First-principles data

| crystal | symmetry | system | method | result |
|---|---|---|---|---|
| TiNbMoAl | #99 | Hg_Al, substituted fraction x = 1/8 | r²SCAN | a-axis length 3.276 Å; lattice constant c 6.170 Å; average distance from the dopant site to its 14 nearest neighbors 3.016 Å; lattice volume change on a per-atom basis 0.910 % |
| Nb3Cu2 | I4/mmm | - | PBEsol | K_0 175 GPa |